Simulation summary

compound, space group, case, functional, remark, result
orthorhombic Rb2ZnPo2, #72, -, PBEsol, -, volume 40 Å³ per atom
KSbF6, R-3, on the lattice of KUF6, N12, without LO-TO splitting, top optical phonon 649 cm⁻¹